Computed values

r²SCAN+rVV10 predicts that RuCp2 adsorbed on Si(111), with one F on each top Si atom (molecular adsorption, coverage 0.87 nm⁻²) (remark: the gap nearly closes, so it's sensitive to the cell and method; an idealized termination) has a deformation energy of the surface of 0.00 eV, a ΔE<sub>def</sub> of the adsorbate of 0.00 eV, an interaction term of the adsorption energy, with adsorbate and surface in their deformed geometries of -0.38 eV and a nonlocal dispersion contribution to the adsorption energy of -0.30 eV.